Computed values

| formula | space group | method | volume [Å^3/atom] |
|---|---|---|---|
| aluminum niobate | P2/c | MACE-MPA-0+D3(BJ) (machine-learned potential) | 10.3 |
| LaRh$_{3}$In$_{4}$ | Im$\bar{3}$m | LAK | 21.5 |
| Ca$_{3}$Y$_{3}$P$_{3}$TeS$_{2}$ | Cm | HSE | 24.6 |
| La4AlSbS2 | P2/m | HSE | 29.4 |